Calculated properties

Formula	Space group	Case	Method	Remark	Result
In<sub>2</sub>PdSc	P4/mmm	-	DFT-LDA	doubtful	density of states within about 0.2 eV of the Fermi level 0.733 states/eV per atom
ordered Sn<sub>0.2</sub>Ge<sub>0.2</sub>Si<sub>0.6</sub>	R3m	-	AM05	-	density of states within about 0.2 eV of the Fermi level 0.070 states/eV per atom
AlAsGa<sub>3</sub>N<sub>3</sub>	Pm	under biaxial strain of -1.2% in the (001) plane	r2SCAN meta-GGA	-	density of states within about 0.2 eV of the Fermi level 0.045 states/eV per atom; energy relative to the unstrained cell 3.571 meV/atom; mean in-plane stress, positive in tension -3.521 GPa
CaFe<sub>2</sub>Si<sub>2</sub>	I4/mmm	under uniaxial strain of +1% in the [100] direction	PBEsol+SOC	-	density of states within about 0.2 eV of the Fermi level 0.867 states/eV per atom; largest spin moment on one atom 1.473 μB; largest orbital moment on one atom, in size 0.044 μB
Mn<sub>3</sub>Si<sub>4</sub>	I4/mmm	-	r2SCAN-L	-	density of states within about 0.2 eV of the Fermi level 0.685 states/eV per atom
CNbSnTa	P-3m1	lattice parameters set to VNbCSn values	r2SCAN meta-GGA	-	density of states within about 0.2 eV of the Fermi level 0.368 states/eV per atom
PdAg	P-6m2	-	TPSS	-	density of states within about 0.2 eV of the Fermi level 0.477 states/eV per atom; mean Fermi velocity 6.673 10⁵ m/s
Ge<sub>3</sub>Ni<sub>2</sub>Ru	P4/mmm	-	HSE06 hybrid DFT	-	density of states within about 0.2 eV of the Fermi level 0.209 states/eV per atom
CuHfIr	Cmcm	under biaxial strain of -2.25% in the (010) plane	DFT (PBEsol)	-	density of states within about 0.2 eV of the Fermi level 0.517 states/eV per atom; energy relative to the unstrained cell 15.52 meV/atom; mean in-plane stress, positive in tension -7.238 GPa
hcp Ir	-	-	r2SCAN+SOC	-	density of states within about 0.2 eV of the Fermi level 1.137 states/eV per atom; mean Fermi velocity 5.034 10⁵ m/s
RhCu5	R32	-	DFT-LDA	-	density of states within about 0.2 eV of the Fermi level 0.468 states/eV per atom
AuPd<sub>2</sub>Zn	P4/mmm	-	optB88-vdW	-	density of states within about 0.2 eV of the Fermi level 0.414 states/eV per atom